Calculated properties

When the (100) surface of Ruddlesden–Popper NaPrTiO4 (outermost layer NaPrTiO4, subsurface NaPrTiO4) is calculated with r2SCAN, the surface energy γ is 1.0 J m-2.
When the (010) surface of ordered AgTe0.5S1.5 [Cmc2_1] (outermost layer Ag2S2, subsurface S) is calculated with r2SCAN+rVV10, the surface energy γ is 0.2 J m-2.